Simulation summary

According to optB88-vdW//rev-vdW-DF2, the reaction MoOCl3* → MoOCl2* + Cl* on Mo(110) precovered with 10.7 H per nm² (1.12 nm² cell) (remark: the same calculation in rev-vdW-DF2 missed its lab check on clean surfaces' barriers; it may split as it lands; the barrier may be too low, as DFT didn't follow the whole path) has an energy barrier for the surface reaction from the adsorbed initial state of 0.24 eV.
According to RPBE//rev-vdW-DF2, SiH$_{2}$OCH(CH$_{3}$)$_{2}$* → SiHOCH(CH$_{3}$)$_{2}$* + H* on Si/Ti-terminated Ti$_{5}$Si$_{3}$(0001) (remark: the program warned about an electronic state; the barrier may be too low, as DFT didn't follow the whole path) has an energy barrier for the surface reaction from the adsorbed initial state of 0.75 eV.
According to r2SCAN+rVV10//rev-vdW-DF2, the splitting of Co(CO)$_{3}$(NO)* into Co(CO)$_{3}$* and NO* on the silicon-terminated (111) face of CoSi$_{2}$ already carrying 5.4 adsorbed nitrogen atoms per square nanometer (1.12 nm² of surface per periodic cell) (remark: the same calculation in rev-vdW-DF2 missed its lab check on clean surfaces' barriers; the surface itself rearranges; the layer rearranges into a higher form than its reference, and a lower one may exist; the layer has a lower arrangement that the search missed; the barrier may be too high, as the path starts above the reactants' lowest state; the saddle has no imaginary mode on a rigid slab; may include a further rebuilding of the surface; the layer is metastable) has an energy barrier for the surface reaction from the adsorbed initial state of 0.61 eV.
At the r2SCAN+rVV10//rev-vdW-DF2 level, the reaction cyclo[CCHCHCHCH]* → CHCHCHCHC* on Al/Cu-terminated θ-CuAl2(101) (remark: the same calculation in rev-vdW-DF2 missed its lab check) shows an energy barrier for the surface reaction from the adsorbed initial state of 1.51 eV.
According to r2SCAN+rVV10//rev-vdW-DF2, the step CH$_{3}$CH(CH$_{3}$)OH* → CH$_{3}$CH(CH$_{3}$)O* + H* on DMBD-precovered Ru(0001) (1.3 DMBD/nm²) (1.59 nm² cell, dmbd: 2,3-dimethylbutadiene) (remark: the same calculation in rev-vdW-DF2 missed its lab check on clean surfaces' barriers) has an energy barrier for the surface reaction from the adsorbed initial state of 0.56 eV.
According to rev-vdW-DF2, the dissociation of adsorbed CH$_{3}$CH$_{2}$I into adsorbed CH$_{2}$CH$_{2}$I and H on CH$_{2}$CHCH$_{2}$-precovered Rh(111) (3.0 CH$_{2}$CHCH$_{2}$ per nm²) (1.01 nm² of surface per periodic cell) (remark: this method missed its lab check on clean surfaces' barriers) has an energy barrier for the surface reaction from the adsorbed initial state of 1.02 eV and a change in transition-state energy from the clean surface, with both energies relative to the gas of 1.19 eV.
According to RPBE//rev-vdW-DF2, the reaction cyclo[C(CHC)CCHCHCH]* → cyclo[CCCHCHCH]* + CHC* on Al-terminated Ni2Al3(10-11) has an energy barrier for the surface reaction from the adsorbed initial state of 1.72 eV.
At the RPBE//rev-vdW-DF2 level, C$_{2}$H$_{2}$* → CHC* + H* on Al/Cu-terminated η2-CuAl(001) (axes b < c < a) shows an energy barrier for the surface reaction from the adsorbed initial state of 1.80 eV and a transition-state energy referenced to the vapor-phase reactant of 0.22 eV.